First-principles data

monoclinic HfO2 in P21/c, Pd on Hf's site, net spin 0 μB at charge 0 and 1 μB at charge -1
functional: HISS
remark: the host also self-traps holes; such barriers missed their lab check, and real ones can be far lower
classical hole capture barrier at charge -1 from the configuration coordinate diagram: 0.42 eV
ΔE$_{b}$ for h⁺ capture (Marcus), initial charge state -1: 0.32 eV